Simulation summary

Crystal & Space group & Method & Remark & net magnetic moment μ [μ_B/atom] \\
\hline
Th2Ru & C2/m & r²SCAN & - & 0.00 \\
Ba7N24SnW8 & #1 & HSE06 & - & 0.00 \\
As2Cu2Sr & #139 & r2SCAN+rVV10 & - & 0.00 \\
BaCaSn2 & #59 & r²SCAN & - & 0.00 \\
InO3Sc & #73 & r²SCAN & - & 0.00 \\
Mg3Pt12Ta & #123 & r²SCAN & - & 0.00 \\
As2Ba2MnO8 & #14 & r2SCAN+U & - & 0.00 \\
telluronevskite (Bi3Se2Te) & - & HSE06 & - & 0.00 \\
Al6C3N2 & R-3m & r²SCAN & - & 0.00 \\
NaZn11 & I41/amd & r²SCAN & - & 0.00 \\
BiIIn2Se4 & #62 & r2SCAN+rVV10 & - & 0.00 \\
MgNi3P2 & #12 & GGA-PBEsol & - & 0.00 \\
ZnSe2 & P-421m & HSE06 & - & 0.00 \\
COs2SiY & #63 & r2SCAN+rVV10 & - & 0.00 \\
Si53Zr & #216 & HSE06 & - & 0.00 \\
Cu7Lu24O48W & #1 & r2SCAN+U & - & 0.01 \\
AgIr2O6 & P-31m & r²SCAN & - & 0.00 \\
Ba4C4F2MgN8 & #82 & HSE06 & - & 0.00 \\
FeSi2Tb2 & #12 & r²SCAN & 4f moments left out & 0.00 \\
Cr3O8P2 & #14 & r2SCAN+U & - & 0.00 \\
LiW2O6 & Immm & r²SCAN & - & 0.00 \\
Nb2O4Sr & #57 & HSE06 & - & 0.00 \\
As4Ca3Ni3O16 & #14 & r2SCAN+U & - & 0.00 \\
Ba2S4Si & #11 & r2SCAN+rVV10 & - & 0.00 \\